Calculated properties

compound; symmetry; case; theory; result; expt.
BaCuF4; Cmc2_1, no. 36; -3% [001] uniaxial strain; PET-OMAD-S (machine-learned potential); "elastic strain energy 2.518 meV atom⁻¹; applied uniaxial stress (σ > 0 for tension) -1.970 GPa"; -
CaTiO3; P4mm, no. 99; with the lattice vectors of PbTiO3; HSEsol; theoretical E_g^dir 4.446 eV; unstrained CaTiO3 (orthorhombic perovskite, Pnma): smallest direct gap = 3.5 eV (Gamma-Gamma, approximate)
Na6AsPSe8; P-4; +1.5% biaxial strain in the (001) plane, other dimensions held; DFT-PBE; "elastic strain energy 1.113 meV atom⁻¹; mean in-plane stress (negative in compression) 0.644 GPa"; -
ScInGaN3; P-3m1, no. 164; -; DFT-PBE; volume per atom 11 Å^3/atom; -